| crystal | theory | remark | valence-band offset (film minus the substrate) [eV] | conduction-band offset (film minus the substrate) [eV] |
|---|---|---|---|---|
| ceria(111) (Fm-3m)/molybdenum disulfide (0001) (P63/mmc) | r2SCAN+rVV10 with HSE06 band edges | - | -1.80 | 0.229 |
| rhodium(III) sulfide (001) (Pbcn)/zinc chromite (110) (Fd-3m), lattice match 2 | r2SCAN+rVV10 with HSE06 band edges | - | 1.14 | -1.97 |
| cuprous oxide (110) (Pn-3m)/lanthanum lutetium oxide (001) (Pnma) | r2SCAN+rVV10 with HSE06 band edges | - | 1.89 | -2.71 |
| F-43m AlP(110) on Fd-3m Ge(110), fit 3 | r2SCAN+rVV10 with HSE06 band edges | - | -1.88 | -0.283 |
| ZnPdF6(0001) (R-3)/iridium trifluoride (0001) (R-3c), lattice match 2 | r2SCAN+rVV10 with HSE06 band edges | - | -2.26 | -1.59 |
| zirconium disulfide (0001) (P-3m1)/silicon(111) (Fd-3m), lattice match 3 | r2SCAN+rVV10 with HSE06 band edges | - | -1.00 | -0.445 |
| Fd-3m ZnFe2O4(100) on Fm-3m SrS(100) | r2SCAN+rVV10 with HSE06 band edges | - | -0.977 | -1.51 |
| scandium nitride (100) (Fm-3m)/strontium selenide (100) (Fm-3m) | r2SCAN+rVV10 with HSE06 band edges | - | 0.694 | -1.32 |
| lutetium niobate (22-1) (C2/c)/silicon(111) (Fd-3m), lattice match 2 | r2SCAN+rVV10 with HSE06 band edges | - | -4.37 | -0.281 |
| bismuth indate (100) (Pna21)/silicon(100) (Fd-3m), lattice match 2 | r2SCAN+rVV10 with HSE06 band edges | - | -2.37 | 0.349 |
| NaErS2(0001) (R-3m)/Ag2BaS2(0001) (P-3m1) | r2SCAN+rVV10 with HSE06 band edges | 4f levels left out | -0.946 | 0.205 |
| Fm-3m PbSe(100) on Fm-3m RbF(100) | r2SCAN+rVV10 with HSE06 band edges | - | 4.13 | -3.30 |
| platinum dioxide (100) (Pnnm)/germanium(110) (Fd-3m) | r2SCAN+rVV10 with HSE06 band edges | - | -1.22 | 0.223 |
| AlInP2(100) (P-4m2) [zincblende (110)]/Ag2GeS3(100) (Cmc21) | r2SCAN+rVV10 with HSE06 band edges | - | 0.544 | 1.11 |
| P41212 SiO2(100) on Fm-3m ZrO2(110) | r2SCAN+rVV10 with HSE06 band edges | - | -0.443 | 2.12 |
| Ag2BaGeS4(001) (I-42m)/calcium selenide (100) (Fm-3m) | r2SCAN+rVV10 with HSE06 band edges | - | 0.208 | -1.01 |
| lithium oxide (111) (Fm-3m)/Sr2Sn(100) (Pnma) | r2SCAN+rVV10 with HSE06 band edges | - | -4.03 | 2.11 |
| cadmium telluride (110) (F-43m)/CuNbO3(110) (C2/m), lattice match 2 | r2SCAN+rVV10 with HSE06 band edges | - | 0.998 | 0.0480 |
| I4/m Ba2CaWO6(112) on F-43m CdTe(110) | r2SCAN+rVV10 with HSE06 band edges | - | -2.70 | 0.252 |
| Fm-3m HoN(100) on Fd-3m Si(100) | r2SCAN+rVV10 with HSE06 band edges | 4f levels left out | -0.638 | -0.925 |
| sodium chloride (100) (Fm-3m)/tungsten diselenide (0001) (P63/mmc) | r2SCAN+rVV10 with HSE06 band edges | - | -2.48 | 2.79 |
| P63mc GaN(10-10) on Pnma Sr2Si(100) | r2SCAN+rVV10 with HSE06 band edges | - | -2.37 | 0.0424 |
| tungsten disulfide (0001) (P63/mmc)/gallium arsenide (111)B (F-43m), lattice match 2 | r2SCAN+rVV10 with HSE06 band edges | - | -0.767 | -0.569 |
| LaAsTe(001) (Pnma)/RbErS2(10-11) (R-3m), lattice match 3 | r2SCAN+rVV10 with HSE06 band edges | 4f levels left out | 1.25 | -1.46 |